Calculated properties

Ni₃Mg₂Si Laves phase, [0001] axis strained uniaxially by -2%; r2SCAN; average transverse strain 0.538 %
In₃NiAg₁₂ [P4/mmm], [001] axis strained uniaxially by +2.4%; r2SCAN; average transverse strain -0.978 %
Co₄SrBaO₈ [P-3], [0001] axis strained uniaxially by -3%; PBEsol; average transverse strain 0.980 %
Co₂TiTa [P4/mmm], [001] axis strained uniaxially by -3%; r2SCAN; average transverse strain 1.113 %
Ta2N [P-31m], -1.2% uniaxial strain along [1-100]; r2SCAN; average transverse strain 0.361 %
ZnCuNiY [R3m], [11-20] axis strained uniaxially by +2%; r2SCAN; average transverse strain -0.673 %
titanium (Ti) [P6/mmm], [0001] axis strained uniaxially by +0.5%; r2SCAN; average transverse strain -0.087 %
YPd5Se [P4/mmm], +1.5% uniaxial strain along [001]; r2SCAN; average transverse strain -0.599 %
tetragonal copper cadmium germanium selenide, [110] axis strained uniaxially by +1.2%; r2SCAN; average transverse strain -0.395 %
PtSnS₃Te [P3m1], [11-20] axis strained uniaxially by +1.6%; r²SCAN+rVV10; average transverse strain -0.576 %
NiPt₂PdGe₂ [P3m1], [1-100] axis strained uniaxially by -1.5%; r2SCAN; average transverse strain 0.633 %
rhombohedral Lu6MoO12 [R-3], -3% uniaxial strain along [0001]; r2SCAN; average transverse strain 0.790 %
PbGa₄Zn₃Sr₂ [P-4m2], [110] axis strained uniaxially by -0.8%; r2SCAN; average transverse strain 0.176 %
4H-GeC [P63mc], -1.5% uniaxial strain along [0001]; r2SCAN; average transverse strain 0.152 %
Ga₃InSb₂As₂ [P3m1], [1-100] axis strained uniaxially by +1.2%; r2SCAN; average transverse strain -0.286 %
tin ditelluride (SnTe₂) [P6₃mc], [0001] axis strained uniaxially by +1.5%; r²SCAN+D3(BJ); average transverse strain -0.301 %
Eu₂O₂Se [P-3m1], [11-20] axis strained uniaxially by +4.5%; PBEsol; average transverse strain -1.427 %
CaBe2Ge2-type Ir₂YSi₂, [001] axis strained uniaxially by -1.2%; r2SCAN; average transverse strain 0.433 %
In₃CuAg₁₂ [P4/mmm], [110] axis strained uniaxially by -2.4%; r2SCAN; average transverse strain 0.796 %
NbTaSi₃C₅ [P3m1], [1-100] axis strained uniaxially by -1%; r2SCAN; average transverse strain 0.213 %
TlHf₂C [P6₃/mmc], [0001] axis strained uniaxially by +3%; r2SCAN; average transverse strain -0.466 %
V3Zn2 [I4/mmm], +1.5% uniaxial strain along [110]; r2SCAN; average transverse strain -0.791 %
TaSiGe [P3₁12], [0001] axis strained uniaxially by -0.8%; r2SCAN; average transverse strain 0.152 %
calcium nickel nitride (CaNiN) [P4/mmm], [001] axis strained uniaxially by -1.6%; r2SCAN; average transverse strain 0.256 %
La2YScO6 [P-6m2], -1% uniaxial strain along [0001]; HSE06; average transverse strain 0.193 %
Sn₃TiS₈ [P3m1], [1-100] axis strained uniaxially by -2%; r²SCAN+D3(BJ); average transverse strain 0.455 %
ZrPt₃TeSe₇ [P3m1], [11-20] axis strained uniaxially by -1.5%; r²SCAN+D3(BJ); average transverse strain 0.705 %
tetragonal WO3 [P4/ncc], +1.5% uniaxial strain along [001]; PBEsol (remark: doubtful: the reference from which the result counts may be unsound); average transverse strain -1.502 %
CoRb₂F₄ [I4/mmm], [110] axis strained uniaxially by +2%; r2SCAN; average transverse strain -0.502 %
sodium lanthanum titanate (NaLaTi₂O₆) [P4/mmm], [110] axis strained uniaxially by +1.6%; r2SCAN; average transverse strain -0.402 %
SiTe [Cmc21], +1.5% uniaxial strain along [001]; r²SCAN+rVV10; average transverse strain -0.171 %
ZnCsP [P-6m2], [1-100] axis strained uniaxially by -1.6%; HSE06; average transverse strain 0.308 %